compound, space group, method, Hill-averaged shear modulus GH [GPa], VRH Young's modulus [GPa], Voigt-Reuss-Hill Poisson ratio ν_VRH, longitudinal acoustic velocity (polycrystalline average) [km s⁻¹], "speed of sound (shear waves, polycrystal) [km s⁻¹]", elastic Debye temperature θD [K]
Co3Pt3Cu, #8, PET-OMat-S (machine-learned potential), 78.65, 206.7, 0.314, 4.437, 2.311, 324.9